{"compound": "Ce2O2Se", "space_group": "P-3m1, no. 164", "system": "temperature: 300", "method": "Boltzmann equation in PET-OMat, on a structure that the potential relaxed and DFT didn't", "share of the lattice thermal conductivity that is tunnelling between modes at 300 K by the Boltzmann equation in a learned potential [%]": 1.34, "share of the heat-carrying phonons' scattering that is by four-phonon collisions at 300 K by the Boltzmann equation in a learned potential [%]": 5.1, "free path beyond which half of the heat is carried at 300 K by the Boltzmann equation in a learned potential [nm]": 37.2, "lattice thermal conductivity along a at 300 K by the Boltzmann equation in a learned potential [W/(m K)]": 6.54, "lattice thermal conductivity along b at 300 K by the Boltzmann equation in a learned potential [W/(m K)]": 6.54, "lattice thermal conductivity along c at 300 K by the Boltzmann equation in a learned potential [W/(m K)]": 6.01}